First-principles data

Within ωB97M-V/SMD//B3LYP-D4, the oxidative attack of H2O2 on the Ge–Si bond of the Ge(SiH3)(OH)2–SiH3 cluster model of SiGe in water (1 further explicit water, etchant at 1 mol/L, multistep oxidation) (remark: this method missed its lab check) is found to have a relative electronic energy of the pre-reactive complex (separated reactants set to zero) of -37.4 kJ/mol, an electronic energy of the first transition state (Si–O bond formation with 2 hydrogen transfers) with respect to the isolated reactants of 34.6 kJ/mol, an electronic energy of the first intermediate relative to the separated reactants (with the bond whole) of 26.6 kJ/mol, a ΔE(TS2, Ge–Si cleavage) relative to separated reactants of 37.3 kJ/mol, an electronic energy of the second intermediate relative to the separated reactants (with the bond broken and nothing in its place) of -27.3 kJ/mol and an electronic energy of the third transition state relative to the separated reactants (Ge-O forms, O-O breaks and 2 H transfers) of 23.3 kJ/mol.

An O atom (bonded to 3 In and 1 Ga at 2.09 to 2.32 Å) in amorphous In-Ga oxide (In:Ga = 1:1) (defect-free, quenched sample 2) was studied in r²SCAN (remark: such values missed their lab check; a learned potential made the glass), where its ¹⁷O C_Q equals -1.79 MHz and its asymmetry parameter of the nuclear quadrupole interaction equals 0.72.

Zn_i in lead zirconate titanate 50/50 (Pb2ZrTiO6) (No. 160) (with the pure elements as reservoirs) was studied in rev-vdW-DF2 with HSE06 band edges (remark: a lower state may be missing; not checked against measurements), where its E_form (EF at midgap) equals 1.04 eV and its q minimizing the formation energy E_f(q) at EF = Eg/2 above the VBM equals 2 e.

Within transition-state theory on r2SCAN+rVV10, bis(cyclopentadienyl)dimethylhafnium adsorbed on a full inhibitor layer of bis(dimethylamino)dimethylsilane (bound by SiMe2(NMe2)2 + H* → SiC4H12N* + C2H7N; 2.1 per nm²) on amorphous SiO2 surface bearing 4.1 OH groups per nm² (1.45 nm² cell, gas at 10 Pa) (remark: not checked against measurements; one patch of a glass that a learned potential made; the slab has a lower form; with estimated vibrations) is found to have a log10 of the equilibrium fractional coverage by the intact molecule at 250 °C, ignoring reactions of -6.7.

An O atom (bonded to 1 In, 1 Ga and 2 Zn at 1.85 to 2.29 Å) in amorphous In-Ga-Zn-O (In:Ga:Zn = 4:2:3) (defect-free, quenched sample 4) was studied in r2SCAN with semicore states (remark: such values missed their lab check; a learned potential made the glass; the sign means little, as η is near 1), where its ¹⁷O C_Q equals 2.06 MHz.

Within CCSD(T)//PBE0-D3(BJ), the gas-phase reaction Al(CH3CH(CH3)O)(N(CH3)2)2 → Al(N(CH3)2)2(CH3CHO) + CH3 (remark: not checked against measurements) is found to have a heat of reaction, ΔH, at 298 K of 356.0 kJ/mol.

A Ga atom (bonded to 4 O; 3.84 Å from the defect) at an O vacancy (charge 0; the missing O was bonded to 1 In, 1 Ga and 2 Zn; nearest metals Zn at 1.7 Å, Ga at 1.8 Å, Zn at 2.3 Å, In at 2.4 Å and Zn at 2.9 Å) in amorphous InGaZnO4 quenched at 3 K/ps was studied in HSE06 on r2SCAN geometries (remark: such values missed their lab check; a learned potential made the glass), where its ⁷¹Ga QCC (C_Q) equals -11.1 MHz.

Within r2SCAN+rVV10 on rescaled PBEsol geometries, the (021) face of nickel disilicide (NiSi2) (fluorite structure, unreconstructed, terrace ending in a whole Si-Ni-Si layer, vicinal to (111), lowest-energy edge termination in PBEsol at midway chemical potentials, whose least coordinated atom is Si with 6 neighbours, with 1 more Si atom per period than the crystal and its terraces would have) (remark: not checked against measurements) is found to have a workfunction of 4.91 eV.

Ag_C in carbon (C) (No. 227) (neutral, 3 unpaired electrons, 1e20 defects/cm³) was studied in PBEsol (partly with r2SCAN force constants) + T-matrix and Boltzmann transport (remark: the same calculation in r2SCAN missed its lab check; leaves out scattering by the defect's spin or reorientation; from a small supercell, whose images affect the defect strongly), where its average phonon-defect relaxation rate 1/τ at 4 THz, mass mismatch only equals 5.0 ns⁻¹, its average phonon-defect relaxation rate 1/τ at 6 THz, mass mismatch only equals 79 ns⁻¹, its average phonon-defect relaxation rate 1/τ at 8 THz, mass mismatch only equals 860 ns⁻¹, its average phonon-defect relaxation rate 1/τ at 12 THz, mass mismatch only equals 110 ns⁻¹, its average phonon-defect relaxation rate 1/τ at 16 THz, mass mismatch only equals 61 ns⁻¹ and its average phonon-defect relaxation rate 1/τ at 24 THz, mass mismatch only equals 80 ns⁻¹.

Mg_Al in nickel monoaluminide (NiAl) (No. 221) was studied in RPBE on r2SCAN geometries (remark: not checked against measurements), where its defect formation energy of dissolved Mg, chemical potentials fixed by bulk Mg and bulk Al equals 0.91 eV.

Within r2SCAN-D4//ωB97X-D3(BJ), the gas-phase dissociative electron attachment e⁻ + SrI → Sr + I⁻ (remark: not checked against measurements; the neutral has a lower form) is found to have a thermochemical threshold at 0 K of 0.23 eV.

Within transition-state theory on r2SCAN+rVV10, the reaction RuCp2 → Ru(C5H5)* + C5H5* (RuCp2 = bis(cyclopentadienyl)ruthenium) on amorphous WO3 surface bearing 4.1 OH groups per square nanometer, a model of the native oxide on W metal (1.46 nm² cell, gas at 10 Pa) (remark: this method missed its lab check on sticking probabilities; an upper limit; from a constrained structure, not a true saddle; one patch of a glass that a learned potential made; with estimated vibrations) is found to have a log10(A / s⁻¹) for the reaction from the adsorbed state at 250 °C of 13.1 and a log10[k(250 °C)/s⁻¹] for the adsorbed precursor state reacting of -21.9.